Simulation summary

| Crystal | Space group | Case | Method | off-center displacement of Fe [Å] |
|---|---|---|---|---|
| zinc-blende Ge0.5Si0.5 | F-43m | point defect Fe_Ge, ordered structure, neutral charge state | DFT (r2SCAN) | 0.00 |